Simulation summary

crystal, case, method, remark, result
(001)-oriented polar orthorhombic HfO2 (space group Pca2_1) between short-circuited titanium-terminated TiN(111) electrodes, "8 cation planes thick, rock-salt TiN strained to fit the film, abrupt single-domain model, polarization counted from cubic fluorite, with 1/2 O added and 1/2 H added for each outermost cation at its top interface, polarized away from the top interface", PBEsol on r²SCAN+rVV10 geometries, not checked against measurements, "ΔΦBn (top interface, vs. stoichiometric interface) -0.02 eV"
Mo(110)/wz-Al0.67Sc0.33N(0001)/Mo(110) heterostructure under short-circuit conditions, "8 cation planes thick, ordered alloy with zigzag chains of the rarer cation, bcc Mo strained to fit the film, abrupt single-domain model, with 1/3 H added for each outermost cation at its top interface, polarized away from the top interface", LDA on r²SCAN+rVV10 geometries, not checked against measurements, "ΔΦBn (top interface, vs. stoichiometric interface) 0.02 eV"
Pt(111)/wz-Al0.67Sc0.33N(0001)/Pt(111) heterostructure under short-circuit conditions, "8-cation-plane film, zigzag-chain ordered alloy, fcc Pt electrodes strained in-plane to match the film, sharp interfaces, single domain, terminal cation layer at the top interface fully substituted by Hf, P directed away from the top interface", PBEsol on r²SCAN+rVV10 geometries, not checked against measurements, "ΔΦBn (top interface, vs. stoichiometric interface) 0.58 eV"
(001)-oriented polar orthorhombic ZrO2 (space group Pca2_1) between short-circuited titanium-terminated TiN(111) electrodes, "8 cation planes thick, rock-salt TiN strained to fit the film, abrupt single-domain model, polarization counted from cubic fluorite, with 1/2 N added for each outermost cation at its top interface, polarized toward the top interface", TASK on r²SCAN+rVV10 geometries, "not checked against measurements; a band edge is near the Fermi level in r2SCAN+rVV10, so carriers may spill into the film in the reference capacitor; electrons in the film probably pin an interface's barrier in the reference capacitor", "ΔΦBn (top interface, vs. stoichiometric interface) 0.47 eV"
Pt(001)/P4mm-BaTiO3(001)/Pt(001) junction in short circuit, "17 cation planes thick, ending in TiO2, fcc Pt strained to fit the film, abrupt single-domain model, with Sn in place of all the outermost cations at its top interface, polarized toward the top interface, reached by spontaneous reversal from the opposite polarity", LDA on r²SCAN+rVV10 geometries, "not checked against measurements; carriers spilled into the film in r2SCAN+rVV10, so barriers and fields reflect a pinned band edge, not the interface in the reference capacitor", shift of the top interface's electron barrier from the stoichiometric interface's (with the stoichiometric capacitor polarized the opposite way) 1.05 eV
a shorted capacitor of polar (Pca21) ZrO2 (001) between W(110) electrodes, "8 cation planes thick, bcc W strained to fit the film, abrupt single-domain model, polarization counted from cubic fluorite, with 1/2 O added and 1/2 H added for each outermost cation at its top interface, polarized away from the top interface", PBEsol on r²SCAN+rVV10 geometries, not checked against measurements, "ΔΦBn (top interface, vs. stoichiometric interface) -0.15 eV"
short-circuited Pt(111)/Hf0.5Zr0.5O2(111)/Pt(111) capacitor with the film in the ferroelectric Pca2_1 phase, "6 cation planes thick, ordered alloy, fcc Pt strained to fit the film, abrupt single-domain model, polarization counted from cubic fluorite, with 1/2 O removed for each outermost cation at its top interface, polarized toward the top interface", TASK on r²SCAN+rVV10 geometries, not checked against measurements; an electrode reconstructed; an electrode reconstructed in the reference capacitor, "ΔΦBn (top interface, vs. stoichiometric interface) -0.30 eV"
a shorted capacitor of polar (Pca21) Hf0.5Zr0.5O2 (001) between Ti-ended TiN(111) electrodes, "8 cation planes thick, ordered alloy, rock-salt TiN strained to fit the film, single domain, polarization counted from cubic fluorite, with Ga in place of all the outermost cations and 1/2 O removed for each outermost cation at its top interface, polarized toward the top interface", LDA on r²SCAN+rVV10 geometries, not checked against measurements; an interface reacted; the reference film became distorted at an interface, "ΔΦBn (top interface, vs. stoichiometric interface) 1.07 eV"
tetragonal (P4mm) BaTiO3(001) sandwiched between RuO2-terminated SrRuO3(001) electrodes under short-circuit conditions, "17 cation planes thick, ending in BaO, cubic perovskite SrRuO3 strained to fit the film, abrupt single-domain model, with La in place of all the outermost cations at its top interface, polarized away from the top interface, reached by spontaneous reversal from the opposite polarity", r²SCAN+rVV10, "not checked against measurements; sensitive to spin; a band edge is near the Fermi level in r2SCAN+rVV10, so carriers may spill into the film; sensitive to spin in the reference capacitor", shift of the top interface's electron barrier from the stoichiometric interface's (with the stoichiometric capacitor polarized the opposite way) 0.06 eV
(001)-oriented polar orthorhombic Hf0.5Zr0.5O2 (space group Pca2_1) between short-circuited (110)-oriented tungsten electrodes, "thickness 8 cation layers, ordered alloy, bcc-W strained to the film's in-plane lattice, single domain, abrupt interfaces, cubic fluorite as the polarization reference, top interface enriched by 1/2 H per outermost cation, polarization pointing up", RPBE on r²SCAN+rVV10 geometries, not checked against measurements, "ΔΦBn (top interface, vs. stoichiometric interface) -0.15 eV"
short-circuited TiN(111)/Al0.67Sc0.33N(0001)/TiN(111) capacitor with a wurtzite film and Ti-terminated electrodes, "8 cation planes thick, ordered alloy with zigzag chains of the rarer cation, rock-salt TiN strained to fit the film, abrupt single-domain model, with Al in place of all the outermost cations at its top interface, polarized toward the top interface", LDA on r²SCAN+rVV10 geometries, not checked against measurements; the electrode is strained by up to 5.6%, "ΔΦBn (top interface, vs. stoichiometric interface) -0.12 eV"
a shorted capacitor of polar (Pca21) Hf0.5Zr0.5O2 (001) between Mo(110) electrodes, "8 cation planes thick, ordered alloy, bcc Mo strained to fit the film, abrupt single-domain model, polarization counted from cubic fluorite, with Mo in place of all the outermost cations and 1 O added for each outermost cation at its top interface, polarized away from the top interface", TASK on r²SCAN+rVV10 geometries, not checked against measurements; sensitive to spin; the film became distorted at an interface, "ΔΦBn (top interface, vs. stoichiometric interface) 1.31 eV"
metal-ferroelectric-metal stack of (001)-oriented Pca2_1 Hf0.5Zr0.5O2 and Si-terminated CoSi2(001) at zero bias, "8 cation planes thick, ordered alloy, fluorite-type CoSi2 strained to fit the film, abrupt single-domain model, polarization counted from cubic fluorite, with 1/2 O removed and 1/2 F added for each outermost cation at its top interface, polarized away from the top interface", r²SCAN+rVV10, not checked against measurements; the electrode is strained by up to 5.1%, "ΔΦBn (top interface, vs. stoichiometric interface) -0.36 eV"
a shorted capacitor of wurtzite AlN (0001) between Pt(111) electrodes, "8 cation planes thick, fcc Pt strained to fit the film, abrupt single-domain model, with 1/3 N removed for each outermost cation at its top interface, polarized away from the top interface", LDA on r²SCAN+rVV10 geometries, not checked against measurements; an electrode reconstructed; an electrode reconstructed in the reference capacitor, "ΔΦBn (top interface, vs. stoichiometric interface) -0.56 eV"
(111)-oriented polar orthorhombic Hf0.5Zr0.5O2 (space group Pca2_1) between short-circuited (0001)-oriented ruthenium electrodes, "6 cation planes thick, ordered alloy, hcp Ru strained to fit the film, abrupt single-domain model, polarization counted from cubic fluorite, with Sr in place of all the outermost cations and 1 O removed for each outermost cation at its top interface, polarized toward the top interface", LDA on r²SCAN+rVV10 geometries, "not checked against measurements; rough, as the potential in the film isn't linear", "ΔΦBn (top interface, vs. stoichiometric interface) 0.63 eV"
(111)-oriented polar orthorhombic ZrO2 (space group Pca2_1) between short-circuited (0001)-oriented ruthenium electrodes, "6 cation planes thick, hcp Ru strained to fit the film, abrupt single-domain model, polarization counted from cubic fluorite, with 1/2 O added and 1/2 H added for each outermost cation at its top interface, polarized away from the top interface", r²SCAN+rVV10, not checked against measurements, "ΔΦBn (top interface, vs. stoichiometric interface) 0.35 eV"
(001)-oriented polar orthorhombic HfO2 (space group Pca2_1) between short-circuited (110)-oriented molybdenum electrodes, "8 cation planes thick, bcc Mo strained to fit the film, abrupt single-domain model, polarization counted from cubic fluorite, with 1 O removed for each outermost cation at its top interface, polarized toward the top interface", TASK on r²SCAN+rVV10 geometries, not checked against measurements, "ΔΦBn (top interface, vs. stoichiometric interface) -2.01 eV"
(001)-oriented polar orthorhombic Hf0.5Zr0.5O2 (space group Pca2_1) between short-circuited oxygen-terminated RuO2(100) electrodes, "8 cation planes thick, ordered alloy, rutile RuO2 strained to fit the film, abrupt single-domain model, polarization counted from cubic fluorite, with 1/2 O removed and 1/2 F added for each outermost cation at its top interface, polarized away from the top interface", LDA on r²SCAN+rVV10 geometries, not checked against measurements; sensitive to spin; sensitive to spin in the reference capacitor; the reference film became distorted at an interface, "ΔΦBn (top interface, vs. stoichiometric interface) -0.52 eV"
slab of hexagonal wurtzite AlN(0001) in contact on both sides with the (0001) surface of short-circuited ruthenium electrodes, "8 cation planes thick, hcp Ru strained to fit the film, abrupt single-domain model, with 1/3 N removed for each outermost cation at its top interface, polarized toward the top interface", RPBE on r²SCAN+rVV10 geometries, not checked against measurements; a band edge may be pinned at the Fermi level; sensitive to the k-mesh in the reference capacitor, "ΔΦBn (top interface, vs. stoichiometric interface) -2.61 eV"